{"formula": "amorphous multicomponent oxide with In, Ga and Zn cations in a mole ratio of 5:1:3", "case": "In atom (bonded to 5 O; 3.14 Å from the defect) at an O vacancy holding two H (charge +2; as one H on metal and a hydroxyl; the missing O was bonded to 3 In and 1 Zn; nearest metals In at 2.1 Å, In at 2.1 Å, In at 2.6 Å, Zn at 2.7 Å and In at 3.6 Å)", "xc": "HSE06 on r2SCAN geometries", "remark": "such values missed their lab check, which had only other elements; a learned potential made the glass; includes a lasting rearrangement of the glass", "QCC C_Q for In-115 [MHz]": -217}
{"formula": "amorphous multicomponent oxide with In, Ga and Zn cations in a mole ratio of 2:1:1", "case": "In atom (bonded to 5 O at 2.08 to 2.18 Å), quenched structure 5, no defects", "xc": "LAK on r2SCAN geometries", "remark": "such values missed their lab check, which had only other elements; a learned potential made the glass", "QCC C_Q for In-115 [MHz]": 157}